Calculated properties

crystal & system & method & remark & thermochemical threshold energy at 0 K [eV] \\
\hline
gas-phase dissociative ionization e⁻ + GaH(OtBu) → Ga(OtBu)⁺ + H + 2 e⁻ & - & PBE0-D3(BJ)//ωB97X-D3(BJ) & not checked against measurements & 9.62 \\
gas-phase dissociative ionization e⁻ + Ru(allyl)2(CO) → Ru(allyl)2⁺ + CO + 2 e⁻ & - & B2GP-PLYP-D3(BJ)//ωB97X-D3(BJ) & not checked against measurements & 8.70 \\
the gas-phase dissociative electron attachment e⁻ + InH3(CO) → InH2(CO)⁻ + H & - & r2SCAN-D4//ωB97X-D3(BJ) & not checked against measurements & 1.41 \\
the gas-phase dissociative ionization e⁻ + AsH(NMe2) → As(NMe2) + H⁺ + 2 e⁻ & - & CCSD(T)//ωB97X-D3(BJ) & not checked against measurements; a ground state's spin is unsure & 16.51 \\
the gas-phase dissociative electron attachment e⁻ + NiCl(NH2) → NiCl⁻ + NH2 & - & r2SCAN-D4//ωB97X-D3(BJ) & not checked against measurements; a ground state's spin is unsure & 1.80 \\
the gas-phase dissociative electron attachment e⁻ + Ru(CO)2(PMe3) → Ru(CO)2⁻ + PMe3 & - & ωB97M-V//ωB97X-D3(BJ) & not checked against measurements & 0.65 \\
O⁻ formation from gaseous SnOCl by electron-induced ion-pair dissociation, leaving SnCl⁺ & - & B2GP-PLYP-D3(BJ)//ωB97X-D3(BJ) & not checked against measurements & 9.04 \\
SiH$_2$(NC$_4$H$_8$) + H⁻ channel of DEA to gaseous SiH$_3$(NC$_4$H$_8$) & ligand: pyrrolidino & PBE0-D3(BJ)//ωB97X-D3(BJ) & not checked against measurements & 2.97 \\
gas-phase dissociative electron attachment e⁻ + Ta(OEt)2 → Ta(OEt) + OEt⁻ & - & r2SCAN-D4//ωB97X-D3(BJ) & not checked against measurements; a ground state's spin is unsure & 4.00 \\
gas-phase DI channel e⁻ + Ta(SiH$_3$)Cl$_4$ → 2e⁻ + Ta(SiH$_3$)Cl$_3$⁺ + Cl & - & PBE0-D3(BJ)//ωB97X-D3(BJ) & not checked against measurements & 10.99 \\
gas-phase dissociative electron attachment e⁻ + GeCl3(OSiMe3) → GeCl2(OSiMe3)⁻ + Cl & - & B2GP-PLYP-D3(BJ)//ωB97X-D3(BJ) & not checked against measurements & 0.32 \\
the gas-phase dissociative electron attachment e⁻ + GaMe2Br → GaMe2⁻ + Br & - & B2GP-PLYP-D3(BJ)//ωB97X-D3(BJ) & not checked against measurements & 3.20 \\
the gas-phase ion-pair formation e⁻ + InCpCl2 → InCpCl⁺ (rearranged) + Cl⁻ + e⁻ & - & ωB97M-V//ωB97X-D3(BJ) & not checked against measurements & 6.86 \\
the gas-phase dissociative ionization e⁻ + SiFClBr2 → SiFClBr⁺ + Br + 2 e⁻ & - & ωB97M-V//ωB97X-D3(BJ) & not checked against measurements & 11.91 \\
the gas-phase ion-pair formation e⁻ + C2F5I → CF2ICF2⁺ + F⁻ + e⁻ & parent molecule: pentafluoroiodoethane & PBE0-D3(BJ)//ωB97X-D3(BJ) & not checked against measurements & 10.28 \\
reaction SiH$_3$(SH)(g) + e⁻ → SiH$_3$(g) + SH⁺(g) + 2e⁻ & - & PBE0-D3(BJ)//ωB97X-D3(BJ) & not checked against measurements & 14.00 \\
dissociative electron attachment to gas-phase Ir(O)H$_2$ yielding Ir(O)H⁻ + H & - & ωB97M-V//ωB97X-D3(BJ) & not checked against measurements & 0.88 \\
gas-phase dissociative electron attachment e⁻ + GaH2(OMe) → GaH2⁻ + OCH3 & - & PBE0-D3(BJ)//ωB97X-D3(BJ) & not checked against measurements & 2.68 \\
electron-induced loss of a singly charged chlorine cation from gas-phase CoHCl leaving neutral CoH and 2 free electrons & - & CCSD(T)//ωB97X-D3(BJ) & not checked against measurements; spin-contaminated & 17.01 \\
AlCl(NH2)⁻ formation through loss of neutral NH2 in DEA to gaseous AlCl(NH2)2 & - & CCSD(T)//ωB97X-D3(BJ) & not checked against measurements & 2.86 \\
dissociative electron attachment to gas-phase CH$_2$ClI yielding CHClI⁻ + H & - & r2SCAN-D4//ωB97X-D3(BJ) & not checked against measurements & 2.31 \\
gas-phase dissociative electron attachment e⁻ + TaCl(OEt) → TaCl + OEt⁻ & - & B2GP-PLYP-D3(BJ)//ωB97X-D3(BJ) & not checked against measurements; a ground state's spin is unsure; spin-contaminated & 3.99 \\
gas-phase dissociative ionization e⁻ + SiF3(NEtMe) → SiF3⁺ + NEtMe + 2 e⁻ & - & B2GP-PLYP-D3(BJ)//ωB97X-D3(BJ) & not checked against measurements & 13.59 \\
reaction La(NH$_2$)$_2$(g) + e⁻ → La(NH$_2$)(g) + NH$_2$⁺(g) + 2e⁻ & - & B2GP-PLYP-D3(BJ)//ωB97X-D3(BJ) & not checked against measurements & 14.90 \\
gas-phase dissociative electron attachment e⁻ + Ir(CO)(PMe3) → Ir(PMe3)⁻ + CO & - & r2SCAN-D4//ωB97X-D3(BJ) & not checked against measurements; includes a large, rough spin-orbit shift; a ground state's spin is unsure & 2.41 \\
dissociative electron attachment to gas-phase ZrH$_2$F$_2$ yielding ZrHF$_2$⁻ + H & - & ωB97M-V//ωB97X-D3(BJ) & not checked against measurements & 2.33 \\
gas-phase dissociative attachment (e + CH$_2$FCF$_3$ → CH$_2$F + CF$_3$⁻) & parent molecule: 1,1,1,2-tetrafluoroethane & PBE0-D3(BJ)//ωB97X-D3(BJ) & not checked against measurements & 2.46 \\
gas-phase Rh(N$_2$)⁺ production via e⁻ + Rh(CO)(N$_2$) → Rh(N$_2$)⁺ + CO + 2e⁻ & - & ωB97M-V//ωB97X-D3(BJ) & not checked against measurements; unsure, as CCSD(T) disagrees & 9.10 \\
I⁻ formation from gaseous RuI$_2$(CO) by electron-induced ion-pair dissociation, leaving RuI(CO)⁺ & - & ωB97M-V//ωB97X-D3(BJ) & not checked against measurements & 7.46 \\
the gas-phase dissociative electron attachment e⁻ + MoO2(Me-amd) → MoO(Me-amd) + O⁻ & Me-amd: N,N'-dimethylacetamidinato & ωB97M-V//ωB97X-D3(BJ) & not checked against measurements & 5.27 \\
gas-phase dissociative electron attachment e⁻ + IrCp(CO)(SMe2) → Ir(CO)(SMe2) + Cp⁻ & - & r2SCAN-D4//ωB97X-D3(BJ) & not checked against measurements & 1.82 \\
dissociative electron attachment to gas-phase RuI$_4$ yielding RuI$_3$⁻ + I & - & B2GP-PLYP-D3(BJ)//ωB97X-D3(BJ) & not checked against measurements & -1.16 \\